{"compound": "β-Si3N4(0001) with 6.0 NH2 and 6.0 NH per nm²", "system": "Al atom (in C2H7AlN; bonded to N and C, and to 3 N of the surface) of the adsorbed product of the step N-AlEt2* + NH3 → N-AlEt(NH2)* + C2H6 (earlier: AlEt3 monomer binds at N-H and loses Et as C2H6), coverage 0.67 per nm²", "method": "r²SCAN+rVV10", "remark": "the product may have lower forms", "length of the Al–N bond [Å]": 1.87, "length of the Al–C bond [Å]": 2.01, "shortest Al(adsorbate)–N(surface) bond length [Å]": 1.88, "d_max(Al–N_surf) [Å]": 2.23, "z coordinate relative to the highest non-hydrogen atom of the slab without adsorbate [Å]": 0.2}
{"compound": "polar orthorhombic (Pca21) HfO2 with Y on 12.5% of the cation sites and compensating vacancies on 3.12% of the O sites", "system": "stress-free, one quasi-random Hf28Y4O62 cell, lowest unconstrained path found for polarization reversal in 32 formula units", "method": "HSE06 on r²SCAN+rVV10 geometries", "calculated electronic band gap (at the transition state) [eV]": 5.63}
{"compound": "am-InGaZnO4", "system": "In atom (bonded to 6 O; 3.02 Å from the defect) at interstitial H (charge +1; as a hydroxyl; nearest metals Ga at 2.5 Å, Zn at 2.5 Å, Zn at 2.7 Å, Ga at 2.8 Å and Ga at 3.0 Å)", "method": "LAK on r²SCAN geometries", "remark": "such values missed their lab check, which had only other elements; a learned potential made the glass; includes a lasting rearrangement of the glass", "quadrupole coupling constant C_Q of ¹¹⁵In [MHz]": 199}
{"compound": "α-cristobalite SiO2(101) with 4.9 single silanols per nm²", "system": "C atom (in C2F3O2; bonded to 3 F and C) of the adsorbed product of the step OH* + CF3COOH → O2CCF3* + H2O, coverage 0.61 per nm²", "method": "HSE06 ΔSCF on r²SCAN+rVV10 geometries", "remark": "not checked against measurements; the product may have lower forms", "BE(C 1s) − BE(C 1s, C bonded to 3 F and C in CF3COOH gas) [eV]": -0.63}
{"compound": "the gas-phase dissociative ionization e⁻ + MoOCl(OEt) → MoCl(OEt) + O⁺ + 2 e⁻", "method": "CCSD(T)//ωB97X-D3(BJ)", "remark": "not checked against measurements; some of this molecule's thresholds have a large triples correction", "thermodynamic energy threshold E_thr at 0 K [eV]": 20.36}
{"compound": "Cu/1T-TiS2 monolayer with one upper-face S monovacancy (one Cu atom, no substrate)", "method": "r²SCAN+rVV10", "remark": "not checked against measurements; assumes that the spin changes freely", "penetration barrier from above, relative to the landing site [eV]": 1.05, "bottom-to-top penetration barrier (Eb) from the as-landed adsorbed state [eV]": 1.50}
{"compound": "substitutional defect Ba_Mo in an unsupported 2H-MoS2 sheet one monolayer thick", "method": "dielectric-dependent range-separated hybrid r²SCAN", "remark": "the same atoms are lower as another defect; such values missed their lab check", "(0/+) level relative to the valence band maximum [eV]": 0.61, "(0/+) level's depth below the conduction band minimum [eV]": 2.15, "absolute (+1/0) transition level (vacuum level = 0) [eV]": -6.05, "(-/0) level relative to the valence band maximum [eV]": 1.55, "(-/0) level's depth below the conduction band minimum [eV]": 1.21, "absolute (0/-1) transition level (vacuum level = 0) [eV]": -5.11}
{"compound": "isolated neutral Cr–Zn atom pair", "system": "spin-polarized (unrestricted), lowest state found", "method": "scalar-relativistic MP2", "remark": "less sure, as one determinant describes the pair poorly; unlike r2SCAN's", "N↑ − N↓ at 1.2 Å separation": 0.00}